First-principles data

According to PET-MAD-S 1.6 (machine-learned potential), GaPt3Ag12 (space group Im-3m) has a bulk modulus B of 103 GPa.

According to vdW-DF2, trigonal ZrP2O6F2 (space group P-3m1) (remark: doubtful: it relaxed to a cell whose proportions differ from the given one's by over 8%) has a computed minimum direct energy gap of 3.796 eV.